First-principles data

compound  symmetry  case  theory  remark  ²⁹Si isotropic hyperfine coupling constant [MHz]  axial component b of the ²⁹Si hyperfine tensor (A∥ = a + 2b) [MHz]
3C-SiC  F-43m  Nᵢ, 3C polytype, charge +2, spin 1/2, about C2v symmetry, nucleus: Si with 4 C at 1.86 to 1.89 Å, 4.38 Å from the atom with the most spin, mean of 4 alike  r2SCAN on HSE06 geometries  the isotropic part lacks core polarization  -6.18  -1.16
alpha-quartz SiO₂  P3₂21  As_Si-C_O associate, charge 0, spin 1/2, about C1 symmetry, nucleus: Si with 3 O at 1.60 to 1.63 Å and 1 C at 1.85 Å, 1.85 Å from the atom with the most spin  DD-PBE0 on HSE06 geometries  the isotropic part lacks core polarization  54.4  -2.13
β-Si₃N₄  -  P_N, charge +1, spin 1/2, on the N site with 3 Si at a mean 1.73 Å, about C3h symmetry, nucleus: Si with 4 N at 1.73 to 1.76 Å, 3.38 Å from the atom with the most spin, mean of 6 alike  r2SCAN on HSE06 geometries  this charge is never the stable one; the isotropic part lacks core polarization  2.95  -0.54
diamond cubic Si  -  vanadium interstitial, charge +2, spin 3/2, about Td symmetry, nucleus: Si with 4 Si at 2.34 to 2.35 Å, 4.82 Å from the atom with the most spin, mean of 4 alike  r2SCAN on HSE06 geometries  the isotropic part lacks core polarization  -7.90  -0.94